{"formula": "tetragonal (P42/nmc) ZrO2 with Y on 6.25% of the cation sites and compensating vacancies on 1.56% of the O sites", "case": "clamped to the polar phase's (001) plane at +2% biaxial strain, in its own lowest orientation, one quasi-random Zr30Y2O63 cell", "xc": "r²SCAN", "remark": "the same calculation in r2SCAN+rVV10 missed its lab check; the tetragonal cell is distorted, and is tetragonal only on average", "mean static permittivity (at fixed strain)": 32.6, "static permittivity normal to the film (at fixed strain, with its fourfold axis in the film's plane)": 32.5, "lowest principal static permittivity (at fixed strain)": 18.5, "middle principal static permittivity (at fixed strain)": 31.5, "highest principal static permittivity (at fixed strain)": 47.9}